First-principles data

Lu5Ir2 in C2/c (r2SCAN structure, axes b < c < a) was studied in HSE06 + Boltzmann transport with a constant mean free path (remark: not checked against measurements), where its orbital magnetoresistance with the field perpendicular to the current (three-axis average, field × mean free path = 100 T nm) equals 3.5 %, its orbital magnetoresistance with the field perpendicular to the current (three-axis average, field × mean free path = 1000 T nm) equals 72 %, its orbital Δρ/ρ (B ∥ I, three-axis average, Bℓ = 100 T nm) equals 2.0 % and its orbital Δρ/ρ (B ∥ I, three-axis average, Bℓ = 1000 T nm) equals 36 %.